Simulation summary

formula, case, functional, net Bader charge of one arsenic atom located 1.4 Å from the centre of the defect [e], net Bader charge of one arsenic atom located 2.0 Å from the centre of the defect [e], "q_Bader(As) at 3.2 Å from the defect centre (mean of 2 atoms, lower-valued of 2 distinct sets there) [e]", As Bader charge averaged over 2 atoms of the type with the higher signed value among 2 types 3.2 Å from the defect center [e], average partial charge from Bader analysis of 2 gallium atoms 3.5 Å away from the defect center [e], net Bader charge of one arsenic atom located 4.3 Å from the centre of the defect [e]
ZB GaAs, "arsenic–zinc defect pair (As_Ga–Zn_Ga), q = -1", r2SCAN, -0.53, 0.21, -0.67, -0.57, 0.66, -0.67